First-principles data

When acetic acid adsorbed on Pt(111), with a quarter layer of O in fcc hollows (2×2) (coverage 0.94 per nm², reacted: split into C2H3O (on O and Pt) and OH (on Pt), 1 C-O bond opened) is calculated with rev-vdW-DF2 (remark: not checked against measurements; other products may be lower), the reactive adsorption energy from the gas (negative if exothermic) is -0.68 eV. When gaseous Sn(OH)(iPr-amd) (name: (N,N'-diisopropylacetamidinato)(hydroxo)tin) is calculated with binary-encounter-Bethe (BEB) theory on Hartree-Fock orbitals with an ωB97M-V threshold (remark: not checked against measurements), the total electron-impact ionization cross section at 8 eV is 0.0514 Å², the total electron-impact ionization cross section at 10 eV is 0.834 Å², the total electron-impact ionization cross section at 12 eV is 1.73 Å², the total electron-impact ionization cross section at 15 eV is 3.98 Å², the total electron-impact ionization cross section at 20 eV is 10.0 Å² and the total electron-impact ionization cross section at 30 eV is 19.3 Å².